Calculated properties

r2SCAN predicts that LaYO2(O2) (space group Cm, #8) has an effective e33 along the optimum direction of 0.37 C/m², a max. longitudinal piezo coefficient d of 4.2 pC/N, a maximum piezoelectric strain constant in shear of 5.9 pC/N, a hydrostatic charge coefficient dh (absolute value) of 0.8 pC/N, a largest longitudinal piezoelectric voltage constant of 30.4 mV m/N and a max. thickness-mode k² of 0.5 %.
r²SCAN + SOC gives electrons in β-CuSCN (space group P63mc, #186) an absolute Seebeck coefficient S(T = 300 K) at doping level N = 1e+18 cm⁻³ of -623 uV/K, an absolute Seebeck coefficient S(T = 300 K) at doping level N = 1e+19 cm⁻³ of -426 uV/K, an absolute Seebeck coefficient S(T = 300 K) at doping level N = 1e+20 cm⁻³ of -241 uV/K and an absolute Seebeck coefficient S(T = 300 K) at doping level N = 1e+21 cm⁻³ of -88 uV/K.